r²SCAN+rVV10 on rev-vdW-DF2 geometries predicts that an ordered monolayer of the carboxylic acid C8H8O2 (R-COOH → RCOO* + ½ H2, R = benzyl) on uncoated TiN(100) substrate (Γ = 3.74 molecules nm⁻², 1/cell) (remark: not checked against measurements) has a reaction energy per molecule relative to the uncoated surface and gas-phase molecules (negative = favorable) of -2.91 eV and a work function of the bare surface of 2.79 eV.
ωB97M-V/SMD//B3LYP-D4 with 12 explicit outer waters gives [Co(C6H5N3)(OH)(H2O)4]2+ (solvent: water) (octahedral, singlet, ligand bound by 1 ring N, protonated at ring N; ligand, in any protonation state: benzotriazole) an intrinsic atomic orbital charge summed over the explicit outer waters of 0.58 e.
DFT (r2SCAN) gives a free-standing [100] nanowire (d = 2.53 nm) of scandium trialuminide (Al3Sc) (Pm-3m) (modeled as a periodic Al90Sc30 cell of 120 atoms) (remark: this method missed its lab check on elements' work functions) an electron work function of 3.88 eV.
TASK gives interstitial H near the interface of amorphous HfO2 on monolayer WSe2 (5.3 Å into the amorphous HfO2 from interface 1, bonded to 1 O at charge +1, bonded to 3 Hf at charge -1) (remark: one site in one model; its depth differs with its charge; the same calculation in HSE06 missed its lab check) an effective electron correlation energy, U_eff, of the defect in charge state 0 of -3.72 eV.
HSE06 on r²SCAN geometries predicts that the recoil ejection of O from the surface of chlorinated m-HfO2(-111) with 2.3 singly coordinated and 6.9 bridging Cl per nm² (recoil of an O lying 2.20 Å below the topmost atom (3 O-Hf bonds to the surface) at 50° to the outward normal, random open azimuth, 1.31 nm² supercell at 0 K) (remark: not checked against measurements) has a neutral O removal energy at frozen geometry of 8.88 eV.
r²SCAN-D4//ωB97X-D3(BJ) gives the gas-phase ligand exchange TaCl5 + GeH4 → TaHCl4 + GeH3Cl (remark: not checked against measurements) an enthalpy change from reactants to products at 298 K of 63.0 kJ mol⁻¹.
ωB97M-V/SMD//B3LYP-D4 predicts that the reaction in which peracetic acid oxidizes the Ge–Sn bond of the GeSn model cluster Ge(OH)3–SnH3 in water (multistep oxidation in 1 M etchant with 3 extra explicit solvent waters) (remark: this method missed its lab check; a structure keeps a stray imaginary mode) has a G_rel of the 1st TS (forming Ge–O bond, 25 °C, zero at separated reactants) of 79.2 kJ mol⁻¹.
harmonic transition-state theory on RPBE//rev-vdW-DF2 gives the surface reaction SiH4(ads) → SiH3(ads) + H(ads) on Ni/Si-terminated NiSi(111) initially covered with 6.9 Cl adatoms per nm² (lateral cell area: 1.16 nm²) (remark: the layer rearranges into a higher form than its reference, and a lower one may exist) a base-10 logarithm of the per-site reverse rate constant in s⁻¹ at 300 °C and unit coverages of 8.9.
RPBE ΔSCF on r²SCAN+rVV10 geometries predicts that an F atom (bonded to C) of intact adsorbed CF on H_fcc/Ru(0001) at θ_H = 1 (surface concentration Γ = 0.99 nm⁻²) (remark: not checked against measurements; at best metastable, as a reacted form is lower; a bond of the surface opens) has a BE(F 1s) + Φ(adsorbate-free surface) − BE(F 1s, F bonded to H in HF gas) of -3.51 eV.
DFT (r2SCAN) gives Cd on Si's site in diamond cubic Si (Fd-3m) (net spin 1 μB at charge -1 and 0 μB at charge -2) (remark: this method missed its lab check) a charge-state transition level (-/2-) referenced to the VBM of 0.63 eV and a charge-state transition level (-/2-) under the CBM of 0.15 eV. Experiment gives Si (Fd-3m) a defect level above the valence band of 455 meV (single crystal, for Cd, double acceptor, 0/- level, substitutional, Poole-Frenkel corrected, assuming temperature-independent capture cross section, DLTS) and a defect level below the conduction band of 0.45 eV (for Cd, double acceptor, (-/--), substitutional).
r²SCAN ΔSCF on r²SCAN+rVV10 geometries gives a C atom (in C6H14N; bonded to 3 H and C; one of 4 alike) of the adsorbed product of the step SiH3(NiPr2) → SiH3* + NiPr2* on bare GaAs(110) (coverage 0.74 per nm²) (remark: its lab check passed, but had no case like this; the product may have lower forms) a C 1s core-level binding energy (CLBE, from the surface's pre-adsorption vacuum level, aligned to one measured peak) of 288.98 eV.
transition-state theory on r²SCAN+rVV10 with RPBE's prefactor predicts that a single indium adatom at an A-type step, with its square microfacet, on Ni(111) (remark: this method missed its lab check on barriers) has a ledge-diffusion hop rate per path along the step bottom at 25 °C of 8.2e+08 s⁻¹, a ledge-diffusion hop rate per path along the step bottom at 100 °C of 3.8e+09 s⁻¹, a ledge-diffusion hop rate per path along the step bottom at 250 °C of 2.2e+10 s⁻¹ and a ledge-diffusion hop rate per path along the step bottom at 400 °C of 5.9e+10 s⁻¹.